InAsS in P2_1/m, monoclinic; r2SCAN + spin-orbit coupling (remark: The undoped crystal's own electrons and holes change the coefficient by 10 μV/K or more up to 10²⁰ per cm³ at 300 K, up to 10²⁰ at 600 K and up to 10²⁰ at 900 K, and the second set's often at heavier doping and lower temperature too. Those values, of which some even have their sign reversed, hang on the overlap, and on giving electrons and holes the same relaxation time. r2SCAN can close a real gap. HSE06 gives these bands no gap); undoped carriers of each sign (300 K): 8.9e+19 per cm³; undoped carriers of each sign (600 K): 1.3e+20 per cm³; undoped carriers of each sign (900 K): 1.8e+20 per cm³
TiRuGe in Ima2, orthorhombic, conduction-band electrons; HSE06 + spin-orbit coupling; highest power factor over relaxation time (600 K): 0.15 ×10¹⁰ W/(m K² s); highest power factor over relaxation time (900 K): 0.96 ×10¹⁰ W/(m K² s)